## TiAuAl in F$\bar{4}$3m, cubic, Hg substitutional on Al, substituted fraction x = 1/8
DFT (PBEsol) results
remark: doubtful: the moment doesn't fit the electron count, so bands are partly filled on this k-mesh
net spin magnetic moment per cell: 0.775 μB
max. atomic spin moment m$_s$: 0.139 μB

## Ga$_4$PAs$_3$ in P3m1, trigonal, neutral P-on-Ga antisite defect (site 7 of 8), supercell of 48 atoms
r²SCAN+D3(BJ) results
net spin magnetic moment per cell: 0.000 μB
max. atomic spin moment m$_s$: 0.000 μB

## lithium manganese(III) oxide in Fddd, orthorhombic, neutral O-site vacancy, supercell of 32 atoms
DFT (PBEsol) results
net spin magnetic moment per cell: 0.000 μB
max. atomic spin moment m$_s$: 3.500 μB

## MgPbSSe in P$\bar{6}$m2, hexagonal, P substitutional on S (next to 6 Mg), substituted fraction x = 1/8
M08-SO results
net spin magnetic moment per cell: 1 μB
max. atomic spin moment m$_s$: 0.303 μB

## Sn$_6$GeSi$_5$ in P3m1, trigonal, neutral Sn-site vacancy (site 3 of 6), supercell of 36 atoms
DFT (PBEsol) results
remark: doubtful
net spin magnetic moment per cell: 0.189 μB
max. atomic spin moment m$_s$: 0.019 μB

## BaAlSiF in P4/nmm, neutral Si vacancy, 32-atom cell
DFT (PBEsol) results
remark: doubtful: the moment doesn't fit the electron count, so bands are partly filled on this k-mesh
net spin magnetic moment per cell: 0.846 μB
max. atomic spin moment m$_s$: 0.044 μB

## germanium diarsenide, neutral As-site vacancy (site 4 of 4) in a sheet, supercell of 48 atoms
DFT-LDA results
net spin magnetic moment per cell: 1 μB
max. atomic spin moment m$_s$: 0.341 μB

## NaBeSb in P63/mmc, Ge substituting for Sb, 1 in 8
LAK results
remark: doubtful: the moment doesn't fit the electron count, so bands are partly filled on this k-mesh
net spin magnetic moment per cell: 0.552 μB
max. atomic spin moment m$_s$: 0.100 μB

## Hf2TiGeO8 in P2/m, Nb substituting for Hf, 1 in 4
r2SCAN meta-GGA results
remark: doubtful: the moment doesn't fit the electron count, so bands are partly filled on this k-mesh
net spin magnetic moment per cell: 0.635 μB
max. atomic spin moment m$_s$: 0.307 μB

## Te4O9 in R-3, Hf substituting for Te (6-fold site), 1 in 16
r2SCAN meta-GGA results
net spin magnetic moment per cell: 2 μB
max. atomic spin moment m$_s$: 0.154 μB

## CaPS$_3$ in P2$_1$/c, monoclinic, Ge substitutional on P, substituted fraction x = 1/8
DFT (PBEsol) results
net spin magnetic moment per cell: 0.989 μB
max. atomic spin moment m$_s$: 0.080 μB

## MgLa$_3$AlS$_7$ in P6$_3$, hexagonal, Sb substitutional on S (site 3 of 3), substituted fraction x = 1/14
rev-vdW-DF2 results
remark: doubtful: the moment doesn't fit the electron count, so bands are partly filled on this k-mesh
net spin magnetic moment per cell: 0.504 μB
max. atomic spin moment m$_s$: 0.121 μB

## Ga7N2P5 in I-4m2, Cd substituting for Ga (site 4 of 4), 14.3% Cd
HSE06 hybrid DFT results
remark: doubtful
net spin magnetic moment per cell: 0.000 μB
max. atomic spin moment m$_s$: 0.000 μB

## zinc-blende ZnS in F-43m, Co substituting for Zn, 25% Co
MGGAC results
net spin magnetic moment per cell: 2.997 μB
max. atomic spin moment m$_s$: 2.589 μB

## α-germanium selenide in Pnma, orthorhombic, Rh substitutional on Ge, substituted fraction x = 1/16
r²SCAN+rVV10 results
net spin magnetic moment per cell: 1 μB
max. atomic spin moment m$_s$: 0.479 μB

## hexagonal GST-147 in P$\bar{3}$m1, trigonal, Mo substitutional on Sb (site 2 of 2), substituted fraction x = 1/12
DFT-LDA results
net spin magnetic moment per cell: 3.001 μB
max. atomic spin moment m$_s$: 1.934 μB

## HP-clinoenstatite magnesium metasilicate, Ga substitutional on Mg (site 1 of 2), substituted fraction x = 1/12
r²SCAN-L results
net spin magnetic moment per cell: 1 μB
max. atomic spin moment m$_s$: 0.467 μB

## KCuSe in P6$_3$/mmc, hexagonal, As substitutional on Se, substituted fraction x = 1/8
DFT (PBEsol) results
remark: doubtful
net spin magnetic moment per cell: 0.329 μB
max. atomic spin moment m$_s$: 0.038 μB

## NaAgGa2S4 in I-4, neutral Ga vacancy (site 2 of 2), 32-atom cell
WC results
net spin magnetic moment per cell: 2.986 μB
max. atomic spin moment m$_s$: 0.343 μB

## silica in Ibam, orthorhombic, Zn substitutional on Si (site 2 of 2), substituted fraction x = 1/12
r²SCAN+rVV10 results
net spin magnetic moment per cell: 2 μB
max. atomic spin moment m$_s$: 0.426 μB

## CdAl$_2$SnO$_6$ in R3, rhombohedral, neutral Sn-site vacancy, supercell of 40 atoms
PBEsol+SOC results
net spin magnetic moment per cell: 3.998 μB
max. atomic spin moment m$_s$: 0.481 μB
max. abs. orbital moment on a single atom: 0.005 μB

## KTcCl$_3$ in Cc, monoclinic, neutral K-site vacancy (site 1 of 2), supercell of 40 atoms
r²SCAN+rVV10 results
net spin magnetic moment per cell: 1 μB
max. atomic spin moment m$_s$: 0.516 μB

## Pb$_8$S$_5$Se$_3$ in Pm, monoclinic, neutral Pb-on-S antisite defect (site 1 of 5), supercell of 32 atoms
DFT-LDA results
remark: doubtful: the moment doesn't fit the electron count, so bands are partly filled on this k-mesh
net spin magnetic moment per cell: 1.468 μB
max. atomic spin moment m$_s$: 0.398 μB

## Ga$_3$Al$_4$N$_7$ in C2/m, monoclinic, neutral Ga-site vacancy (site 2 of 2), supercell of 42 atoms
DFT (PBEsol) results
net spin magnetic moment per cell: 0.914 μB
max. atomic spin moment m$_s$: 0.064 μB